BaCaMgF6 (P-31c) | HSE06 | calculated bandgap energy: 8.87 eV
CaScAg4 (Cmmm) | r2SCAN | calculated bandgap energy: 0.00 eV
SrPt3In6 (P2_1/m) | r2SCAN | calculated bandgap energy: 0.00 eV
FrZnCrF6 (Imma) | HSE06 | calculated bandgap energy: 5.41 eV
AgHgBr3 (Cmc2_1) | r²SCAN+rVV10 | calculated bandgap energy: 1.12 eV
NaNpP2O7 (C2) | HSE06 | calculated bandgap energy: 3.24 eV
KGaO2 (Pbca) | HSE06 | calculated bandgap energy: 4.98 eV
CeAg2ZnF8 (P-1) | r2SCAN | calculated bandgap energy: 0.62 eV